the reaction NH3* → NH2* + H* on Mo(110) precovered with 8.0 O per nm², 1.12 nm² cell by harmonic transition-state theory on r2SCAN+rVV10//rev-vdW-DF2 (remark: the same calculation in rev-vdW-DF2 missed its lab check on clean surfaces' barriers; any barrier to entering the layer is left out) → log₁₀ of the reaction probability per gas-surface collision at 300 °C, without blocking by the layer -0.7
the reaction RuCp2* → Ru(cyclo[CCHCHCHCH])(Cp)* + H* on Ru(0001) precovered with 10.1 O per nm², 1.59 nm² cell by harmonic transition-state theory on optB88-vdW//rev-vdW-DF2 (remark: the same calculation in rev-vdW-DF2 missed its lab check on clean surfaces' barriers; the barrier may be too low, as DFT didn't follow the whole path; any barrier to entering the layer is left out; may be too fast, as any rise to the separated fragments isn't counted) → log₁₀ of the reaction probability per gas-surface collision at 300 °C, without blocking by the layer 0.0